Simulation summary

NiCl2* + H* -> NiCl* + HCl* on Al/Ni-terminated NiAl (110) by RPBE//rev-vdW-DF2 => energy barrier measured from the isolated adsorbed reactants 1.18 eV
a-InGaO (In:Ga = 3:1), Ga atom (neighbours O at 1.81, 1.85 and 1.86 Å; H at 1.64 Å; nearest metal In at 3.07 Å; 1.63 Å from the defect) at an O vacancy holding one H (charge -1; as H on metal; the missing O was bonded to 3 In and 1 Ga; nearest metals Ga at 1.6 Å, In at 2.3 Å, In at 2.6 Å, In at 3.0 Å and In at 3.6 Å) by r2SCAN ΔSCF (remark: not checked against measurements; a learned potential made the glass; it may ionize in a larger cell; metals trap two of the electrons, and in HSE06 such forms are almost never as stable as charge +1; without the cell's charged background, about 0.2 eV higher per unit of positive charge) => Ga 2p BE shift vs. mean Ga BE of the defect-free film 0.05 eV
gas-phase reaction TiCl4 + cyclo[CH2SiH2CH2SiH2] → Ti(CH2SiH2CH2SiH2Cl)Cl3, second reactant: a molecular model of a carbosilane ring of two Si; surface modeled: a low-k organosilicate by ωB97M-V//ωB97X-D3(BJ) (remark: another of the model's groups binds in the highest saddle, which may lie too low) => Eckart tunneling correction factor for the highest transition state at 100 °C 1, Eckart tunneling correction factor for the highest transition state at 200 °C 1, Eckart tunneling correction factor for the highest transition state at 300 °C 1, Eckart tunneling correction factor for the highest transition state at 400 °C 1
an isolated pair of neutral Ni and Xe atoms, lowest electronic state found, the interaction energy over the bare nuclei's repulsion by scalar-relativistic r2SCAN (remark: not checked against measurements) => φ(r = 1.3 Å) 0.00233, φ(r = 1.4 Å) 0.00160, φ(r = 1.5 Å) 0.00108, φ(r = 1.6 Å) 0.000722, φ(r = 1.8 Å) 0.000302, φ(r = 2 Å) 0.000124
Hf0.25Zr0.75O2:Gd (12.5 cat%) in the monoclinic P21/c phase with compensating V_O on 3.12% of sites, 0 GPa, Zr21Hf7Gd4O62 quasirandom supercell, single configuration by r2SCAN+rVV10 => mean net Bader charge of Gd 2.20 e, mean net Bader charge of Zr 2.67 e, mean net Bader charge of Hf 2.72 e, mean net Bader charge of O -1.35 e
gas-phase ion-pair formation e⁻ + Ru(C2Me2)(CO)4 → Ru(CO)4⁻ + MeC≡CMe⁺ + e⁻, C2Me2: 2-butyne by r2SCAN-D4//ωB97X-D3(BJ) (remark: not checked against measurements) => thermodynamic energy threshold E_thr at 0 K 7.99 eV
the gas-phase reaction BCl2(OtBu) → BCl2(OH) + Me2C=CH2 by ωB97M(2)//PBE0-D3(BJ) (remark: not checked against measurements) => reaction enthalpy change, ΔH_rxn (298 K) 63.2 kJ mol⁻¹
glassy SiO2 of low density, one Kr atom by transition-state theory on r2SCAN+rVV10 (remark: not checked against measurements; the glass is a bond-switching model; may hold only below about 10^5 Pa; uncertain by an order of magnitude or more; a real film may be far more permeable) => decadic logarithm of the gas permeability coefficient in mol/(m s Pa), low-concentration limit, 25 °C, median of 5 model cells -16.5
(0001) plane of graphite, one impact of a neutral 14 eV Ar atom, 60° off normal, 0 K slab, initial line of flight 1.80 and 0.95 Å from two C atoms of the top layer, depth z positive into the slab from the outermost host atom by r2SCAN molecular dynamics (remark: one trajectory, not a mean) => projectile–nearest-atom separation at 49.2 fs 2.22 Å, projectile–nearest-atom separation at 51.1 fs 2.21 Å, projectile–nearest-atom separation at 70.2 fs 2.73 Å, projectile–nearest-atom separation at 89.4 fs 2.91 Å, projectile–nearest-atom separation at 108.4 fs 3.45 Å, projectile–nearest-atom separation at 127.5 fs 3.74 Å
C replacing B next to a vacant N site in a free-standing h-BN monolayer by rev-vdW-DF2 => equilibrium charge state at midgap 0.00 e
tetragonal HfO4Si (space group I4_1/amd), vacancy-hydrogen pair (V_O–H_i), most stable configuration of each charge state by r²SCAN (remark: not checked against measurements) => relaxation volume ΔV_rel of the -1 charge state, Fermi energy at the valence band edge -1.4 Å3, defect relaxation volume in charge state -1 at EF = E_CBM -5.3 Å3, strain derivative of the defect formation energy, dE_f/dε, for biaxial tension in the (001) plane, q = -1, EF at the VBM 86 meV/%, lowest slope of formation energy vs. tensile strain among defect orientations, uniaxial stress along [100], charge -1, Fermi level at the valence band maximum -15 meV/%, max ∂E_form/∂ε for [100] uniaxial stress, tension positive, maximum taken over orientations, charge state q = -1, εF = VBM 97 meV/%
hydroxylated bixbyite In2O3(111), with 3.4 bridging OH per nm², reaction O-Sn(NMe2)3* + H2O → O-Sn(NMe2)2(OH)* + HNMe2 (co-reactant's ligand exchange; following O-H* + Sn(NMe2)4 → O-Sn(NMe2)3* + HNMe2; the grafted Sn is bonded to one O of the surface), 1.78 nm² cell by r2SCAN+rVV10 => r(Sn-O), bond formed, in the product geometry 2.02 Å
dissociative attachment of a free electron to MoF3Cl (gas phase, products MoF3⁻ and Cl) by B2GP-PLYP-D3(BJ)//ωB97X-D3(BJ) (remark: not checked against measurements; a ground state's spin is unsure) => thermodynamic energy threshold E_thr at 0 K 2.08 eV
β-Ga2O3 (space group C2/m), substitutional nickel impurity at the gallium site (Ni_Ga), most stable configuration of each charge state by HSE06 (remark: not checked against measurements) => relaxation volume ΔV_rel of the +1 charge state, Fermi energy at the valence band edge -5.4 Å3, defect relaxation volume in charge state +1 at EF = E_CBM 2.1 Å3, strain derivative of the defect formation energy, dE_f/dε, for biaxial tension in the (001) plane, q = +1, EF at the VBM 95 meV/%, strain sensitivity of the charged-state formation energy at the VBM, q = +1, uniaxial tensile stress along [100], signed per unit tensile strain 33 meV/%
N + Br system (two neutral atoms in free space), lowest unrestricted SCF solution located by scalar-relativistic r2SCAN => net unpaired electron count at an internuclear distance of 0.125 Å 2, net unpaired electron count at an internuclear distance of 0.15 Å 2, net unpaired electron count at an internuclear distance of 0.2 Å 0.00, net unpaired electron count at an internuclear distance of 0.25 Å 0.00, net unpaired electron count at an internuclear distance of 0.35 Å 2, net unpaired electron count at an internuclear distance of 0.4 Å 4
amorphous 2:1:2 indium-gallium-zinc oxide, Ga atom (bonded to 4 O; 2.97 Å from the defect) at interstitial H (charge +1; as a hydroxyl; nearest metals Zn at 2.4 Å, Zn at 2.5 Å, In at 2.8 Å, Ga at 3.0 Å and In at 3.1 Å) by LAK on r2SCAN geometries (remark: such values missed their lab check; a learned potential made the glass) => gallium-71 quadrupolar coupling C_Q -10.5 MHz